Computed values

Q: What does r2SCAN give for As₄MgNi₆ [P6̄m2, hexagonal]?
A: The mass density is 7.66 g cm⁻³, the energy above the convex hull of competing phases is 41 meV atom⁻¹, the cohesive energy Ec is 4.04 eV atom⁻¹ and the density of states at the Fermi energy is 0.51 per eV per atom.

Q: What does diffusion Monte Carlo on cohesion (with LDA's fixed nodes, against r²SCAN+rVV10) give for monoclinic Cl₆K₂Te?
A: The DMC correction to the cohesive energy is -0.12 eV atom⁻¹.

Q: What does HSE06+D3 give for CdTe₂Zn [P4̄m2, tetragonal]?
A: The magnetization M is 0.00 μB/atom.

Q: What does r2SCAN give for Lu₂SrTe₄ [Pnma, orthorhombic]?
A: The mass density is 6.75 g cm⁻³, the energy above the convex hull of competing phases is -2 meV atom⁻¹ and the cohesive energy Ec is 4.49 eV atom⁻¹.

Q: What does r2SCAN give for IrSiTi [Pnma, orthorhombic]?
A: The mass density is 10.27 g cm⁻³, the energy above the convex hull of competing phases is -134 meV atom⁻¹, the cohesive energy Ec is 6.56 eV atom⁻¹ and the density of states at the Fermi energy is 0.75 per eV per atom.

Q: What does r2SCAN give for the (211) surface of Zr6Pd7Al16 [Fm-3m]?
A: The surface formation energy is 1.85 J/m2.

Q: What does r2SCAN give for Ca2TiO4 [I4/mmm]?
A: The maximum local magnetic moment is 0.33 Bohr magnetons, the Js is 0.00 T, the magnitude of the spin polarisation of the Fermi-level density of states is 100 % and the energetic preference for ferromagnetism over the lowest-lying alternative ordering is 29 meV per magnetic atom.

Task: estimate the r²SCAN+U result for FeGaMgO₄ [Imma, orthorhombic].
Answer: shear modulus G 79 GPa and tensile modulus 207 GPa